r²SCAN molecular dynamics predicts that the recoil ejection of GeF from the surface of initially bare Ge(100), with buckled dimers (p(2×2)), then modified (added HF: 1.6 per nm²) (kick along the outward normal to the group GeF as a whole, which has 3 Ge-Ge bonds to the surface and whose Ge lies 1.68 Å below the highest atom, 1.28 nm² cell at 0 K, one trajectory after a recoil of 6.676 eV) has a backward pull on the GeF unit 14.8 fs into the trajectory of 2.65 eV/Å, a backward pull on the GeF unit 29.8 fs into the trajectory of 3.14 eV/Å, a backward pull on the GeF unit 47.8 fs into the trajectory of 1.64 eV/Å, a backward pull on the GeF unit 67.3 fs into the trajectory of 1.15 eV/Å, a backward pull on the GeF unit 89.8 fs into the trajectory of 1.10 eV/Å and a backward pull on the GeF unit 115.3 fs into the trajectory of 0.98 eV/Å.